Computed values

- ScTiCu₄Zn₂ (space group P4/mmm): r2SCAN stiffness coefficient c11 226 GPa, stiffness coefficient c12 45.3 GPa, stiffness coefficient c13 107 GPa, stiffness coefficient c33 168 GPa, stiffness coefficient c44 74.2 GPa, stiffness coefficient c66 19.3 GPa
- Sc₅Co₂Au (space group I4/mcm): r2SCAN PDOS(EF) of scandium 3d orbitals per eV per atom of Sc 0.64, PDOS(EF) of cobalt 3d orbitals per eV per atom of Co 0.35, PDOS(EF) of gold 5d orbitals per eV per atom of Au 0.052
- NiSn2Te2F2 (space group P-4m2): r2SCAN N(EF) with SOC 0.46 per eV per atom
- 12R-Rb2LiFeF6 (space group R-3m): r²SCAN+U shear elastic modulus 25.1 GPa, E 63.6 GPa, Poisson's ratio ν 0.27, crystal density 4.05 g/cm^3, K 45.7 GPa, elastic anisotropy index Aᵁ 0.25